{"compound": "orthorhombic CuGeO3", "space_group": "Pmma", "system": "Mg substituting for Cu, 12.5% Mg", "method": "PBEsol+SOC", "remark": "not the ground state", "net μ_spin per cell [Bohr magnetons]": 4.912, "maximum local spin moment [Bohr magnetons]": 0.564, "maximum absolute local orbital moment [Bohr magnetons]": 0.035}
{"compound": "B-niobium pentoxide", "space_group": "#15", "system": "Y_Nb defect, dopant: Y, 12.5%", "method": "DSH", "net μ_spin per cell [Bohr magnetons]": 2, "maximum local spin moment [Bohr magnetons]": 0.765}
{"compound": "zinc orthovanadate", "space_group": "#64", "system": "W_Zn defect (site 2 of 2), 1 out of 6", "method": "LDA+U", "net μ_spin per cell [Bohr magnetons]": 4, "maximum local spin moment [Bohr magnetons]": 1.067}
{"compound": "YFe₂O₄", "space_group": "#12", "system": "neutral V_O defect (next to 1 Fe), simulation box of 28 atoms", "method": "r2SCAN+rVV10", "remark": "doubtful: a label or description may not fit the structure that was computed", "net μ_spin per cell [Bohr magnetons]": 0.000, "maximum local spin moment [Bohr magnetons]": 3.716}
{"compound": "ordered Zn₂Sn₀.₅Ge₀.₅O₄", "space_group": "#12", "system": "neutral V_Zn defect (6-fold site), simulation box of 28 atoms", "method": "r2SCAN", "net μ_spin per cell [Bohr magnetons]": 2, "maximum local spin moment [Bohr magnetons]": 0.423}
{"compound": "BaW₂O₆", "space_group": "#12", "system": "Mn_W defect, 1 out of 8", "method": "r2SCAN+rVV10", "net μ_spin per cell [Bohr magnetons]": 5, "maximum local spin moment [Bohr magnetons]": 4.199}
{"compound": "RbICl", "space_group": "#2", "system": "Ba_Rb defect, 1 out of 10", "method": "r2SCAN", "net μ_spin per cell [Bohr magnetons]": 1, "maximum local spin moment [Bohr magnetons]": 0.421}
{"compound": "Cs₂K₂ZnSb₂", "space_group": "#166", "system": "Ge_Sb defect, 1 out of 8", "method": "LDA", "net μ_spin per cell [Bohr magnetons]": 1, "maximum local spin moment [Bohr magnetons]": 0.604}